Simulation summary

According to HISS, a N vacancy defect in β-Si₃N₄ (N site in a shell of 3 Si, mean radius 1.73 Å, charge states +3 and +2 with net moments of 0 μB and 1 μB respectively) (remark: one charge is never the lowest (negative U); such values missed their lab check) has a Franck–Condon shift dFC in charge state +3, from the geometry of charge state +2 of 1.90 eV, an electron–phonon coupling strength (Huang–Rhys factor) in charge state +3, from the geometry of charge state +2 of 57, an accepting-mode phonon energy ħΩ for charge state +3, along the +3/+2 configuration coordinate of 31 meV, a Franck–Condon shift dFC in charge state +2, from the geometry of charge state +3 of 2.01 eV, an electron–phonon coupling strength (Huang–Rhys factor) in charge state +2, from the geometry of charge state +3 of 49 and an accepting-mode phonon energy ħΩ for charge state +2, along the +3/+2 configuration coordinate of 38 meV. According to DD-r2SCAN, the Ta interstitial in 4H-SiC (space group P6₃mc, #186) (total magnetic moment 0 μB for q = +1 and 1 μB for q = 0) (remark: a lower electronic state was found; such values missed their lab check) has a Franck–Condon shift dFC in charge state +1, from the geometry of charge state 0 of 0.58 eV, an electron–phonon coupling strength (Huang–Rhys factor) in charge state +1, from the geometry of charge state 0 of 22, an accepting-mode phonon energy ħΩ for charge state +1, along the +1/0 configuration coordinate of 23 meV, a Franck–Condon shift dFC in charge state 0, from the geometry of charge state +1 of 0.49 eV, an electron–phonon coupling strength (Huang–Rhys factor) in charge state 0, from the geometry of charge state +1 of 13 and an accepting-mode phonon energy ħΩ for charge state 0, along the +1/0 configuration coordinate of 34 meV. At the DFT-HSE06 level, substitutional vanadium on the Ga site in InGaZnO₄ (space group P2/m, #10) (ordered cation arrangement, net magnetization 1 μB (q = +1), 2 μB (q = 0)) (remark: such values missed their lab check) shows a Franck–Condon shift dFC in charge state +1, from the geometry of charge state 0 of 1.21 eV, an electron–phonon coupling strength (Huang–Rhys factor) in charge state +1, from the geometry of charge state 0 of 33, an accepting-mode phonon energy ħΩ for charge state +1, along the +1/0 configuration coordinate of 33 meV, a Franck–Condon shift dFC in charge state 0, from the geometry of charge state +1 of 1.27 eV, an electron–phonon coupling strength (Huang–Rhys factor) in charge state 0, from the geometry of charge state +1 of 36 and an accepting-mode phonon energy ħΩ for charge state 0, along the +1/0 configuration coordinate of 31 meV. According to DFT-HSE06, Cu on C's site in C (space group Fd-3m) (net spin 2 μB at charge -1 and 1 μB at charge -2) (remark: such values missed their lab check) has a Franck–Condon shift dFC in charge state -1, from the geometry of charge state -2 of 0.15 eV, an electron–phonon coupling strength (Huang–Rhys factor) in charge state -1, from the geometry of charge state -2 of 3.2, an accepting-mode phonon energy ħΩ for charge state -1, along the -1/-2 configuration coordinate of 48 meV, a Franck–Condon shift dFC in charge state -2, from the geometry of charge state -1 of 0.14 eV, an electron–phonon coupling strength (Huang–Rhys factor) in charge state -2, from the geometry of charge state -1 of 2.8 and an accepting-mode phonon energy ħΩ for charge state -2, along the -1/-2 configuration coordinate of 50 meV.